DFT results

The (01-12) facet of Cr2O3 (chromium oxide) [R-3c] was studied in DFT-r2SCAN, where its ionization energy equals 5.1 eV.
Within r2SCAN+rVV10, the (11-20) facet of Ga4HgSb4Te [R3m] is found to have an ionization energy of 4.8 eV.
Within DFT-r2SCAN, the (0001) facet of ilmenite-type LiNbO3 [R-3] is found to have an ionization energy of 7.0 eV.
Within DFT-r2SCAN, the (100) surface of Rb2Se2O7 [C2/c] is found to have an ionization energy of 7.2 eV.